Calculated properties

[PBEsol] HfNbC2 (R-3m): minimum optical phonon frequency ω_min at the Γ point (imaginary modes negative) = 153.5 cm^-1, phonon-limited in-plane resistivity ρab at 300 K = 19.20 uOhm cm, phonon-limited resistivity along the c axis at 300 K = 16.88 uOhm cm, total EPC strength λ = 0.542, mean free path of electrons at 300 K = 6.005 nm